Calculated properties

α-quartz SiO2 in P3221, Zr on Si's site, charge -1, spin 1/2, about C2 symmetry, nucleus: O with 1 Si at 1.58 Å and 1 Zr at 2.02 Å, 2.02 Å from the atom with the most spin, mean of 2 alike; PBEsol on HSE06 geometries (remark: a lower, rearranged state exists); isotropic ¹⁷O HFCC: -5.61 MHz; ¹⁷O anisotropic hfi parameter (A∥ − a)/2: -3.57 MHz; oxygen-17 quadrupole coupling constant (QCC): -2.26 MHz; N↑ − N↓ in the atom's Voronoi cell: 0.046 electrons
theta-Al₂O₃, N_O, charge +2, spin 1/2, on the O site with 3 Al at a mean 1.83 Å, about C1 symmetry, nucleus: O with 3 Al at 1.76 to 1.87 Å, 2.56 Å from the atom with the most spin; r2SCAN on HSE06 geometries (remark: in a test radical the isotropic part was over 25% off the all-electron value); isotropic ¹⁷O HFCC: -8.79 MHz; ¹⁷O anisotropic hfi parameter (A∥ − a)/2: -5.25 MHz
sinoite (Si₂N₂O), Al_Si–Hᵢ center, charge +1, spin 1/2, about C1 symmetry, nucleus: O with 2 Si at 1.60 to 1.64 Å, 2.64 Å from the atom with the most spin; r2SCAN on HSE06 geometries (remark: in a test radical the isotropic part was over 25% off the all-electron value); isotropic ¹⁷O HFCC: -10.3 MHz; ¹⁷O anisotropic hfi parameter (A∥ − a)/2: -6.13 MHz
ferroelectric orthorhombic HfO₂, Al_Hf, charge 0, spin 1/2, about C1 symmetry, nucleus: O with 1 Al at 1.98 Å and 2 Hf at 2.04 to 2.15 Å, 2.45 Å from the atom with the most spin; DD-PBE0 on HSE06 geometries (remark: a lower, rearranged state exists; the electron may be partly the host's own); isotropic ¹⁷O HFCC: -19.2 MHz; ¹⁷O anisotropic hfi parameter (A∥ − a)/2: -19.4 MHz; oxygen-17 quadrupole coupling constant (QCC): -1.47 MHz; N↑ − N↓ in the atom's Voronoi cell: 0.114 electrons
HfZrO4 in Pc, Fe on Hf's site, polar orthorhombic phase, Hf and Zr in alternate (001) planes, charge +2, spin 2, about C1 symmetry, nucleus: O with 1 Fe at 1.79 Å, 1 Zr at 2.53 Å and 1 Hf at 2.78 Å, 1.79 Å from the atom with the most spin; r2SCAN on HSE06 geometries (remark: a lower, rearranged state exists; the ground state is unsure; in a test radical the isotropic part was over 25% off the all-electron value); isotropic ¹⁷O HFCC: -25.5 MHz; ¹⁷O anisotropic hfi parameter (A∥ − a)/2: -21.4 MHz
wurtzite ZnO in P6₃mc, N_O–V_Zn center, charge -2, spin 1/2, about Cs symmetry, nucleus: O with 4 Zn at 1.95 to 1.99 Å, 3.26 Å from the atom with the most spin, mean of 2 alike; HSE06 hybrid DFT; isotropic ¹⁷O HFCC: 2.42 MHz; ¹⁷O anisotropic hfi parameter (A∥ − a)/2: -0.16 MHz; oxygen-17 quadrupole coupling constant (QCC): 0.51 MHz; EFG asymmetry (V_xx − V_yy)/V_zz: 0.89; N↑ − N↓ in the atom's Voronoi cell: -0.002 electrons; N_p↑ − N_p↓ in the atom's PAW sphere: -0.001 electrons
β-Si₃N₄ in P6₃/m, Ge_Si–Oᵢ center, charge -1, spin 1/2, about C1 symmetry, nucleus: O with 1 Si at 1.76 Å, part of the defect and with the most spin; PBEsol on HSE06 geometries (remark: this charge is never the stable one); isotropic ¹⁷O HFCC: -26.8 MHz; ¹⁷O anisotropic hfi parameter (A∥ − a)/2: -103 MHz; oxygen-17 quadrupole coupling constant (QCC): -9.82 MHz; N↑ − N↓ in the atom's Voronoi cell: 0.657 electrons
beta-Ga₂O₃, C_O, charge +3, spin 1/2, on the O site with 3 Ga at a mean 1.91 Å, about C1 symmetry, nucleus: O with 1 C at 1.40 Å and 2 Ga at 1.95 to 2.04 Å, 1.4 Å from the atom with the most spin; DD-PBE0 on HSE06 geometries (remark: this charge is never the stable one); isotropic ¹⁷O HFCC: -24.2 MHz; ¹⁷O anisotropic hfi parameter (A∥ − a)/2: -17.2 MHz; oxygen-17 quadrupole coupling constant (QCC): 8.33 MHz; N↑ − N↓ in the atom's Voronoi cell: 0.095 electrons
monoclinic ZrO₂ in P2₁/c, Al_Zr, charge 0, spin 1/2, about C1 symmetry, nucleus: O with 1 Al at 1.86 Å and 2 Zr at 2.04 to 2.16 Å, 2.68 Å from the atom with the most spin; PBEsol on HSE06 geometries (remark: a lower, rearranged state exists); isotropic ¹⁷O HFCC: -5.91 MHz; ¹⁷O anisotropic hfi parameter (A∥ − a)/2: -11.9 MHz; oxygen-17 quadrupole coupling constant (QCC): -0.85 MHz; N↑ − N↓ in the atom's Voronoi cell: 0.076 electrons
hexagonal La₂O₃, C_La, charge +3, spin 1, about C1 symmetry, nucleus: O with 1 C at 1.28 Å and 3 La at 2.67 to 3.18 Å, 3.13 Å from the atom with the most spin; HSE06 hybrid DFT (remark: a lower, rearranged state exists; not fully relaxed); isotropic ¹⁷O HFCC: -7.91 MHz; ¹⁷O anisotropic hfi parameter (A∥ − a)/2: -3.39 MHz; N↑ − N↓ in the atom's Voronoi cell: 0.047 electrons; PAW-sphere s spin population of the atom: 0.002 electrons; N_p↑ − N_p↓ in the atom's PAW sphere: 0.043 electrons
InGaZnO₄ in P2/m, Nᵢ, Ga and Zn ordered in rows, charge +1, spin 1, about Cs symmetry, nucleus: O with 1 Ga at 1.93 Å and 3 In at 2.19 to 2.23 Å, 2.66 Å from the atom with the most spin; HSE06 hybrid DFT (remark: this charge is never the stable one); isotropic ¹⁷O HFCC: -5.92 MHz; ¹⁷O anisotropic hfi parameter (A∥ − a)/2: 1.67 MHz; oxygen-17 quadrupole coupling constant (QCC): 1.07 MHz; EFG asymmetry (V_xx − V_yy)/V_zz: 0.35; N↑ − N↓ in the atom's Voronoi cell: 0.035 electrons; PAW-sphere s spin population of the atom: 0.002 electrons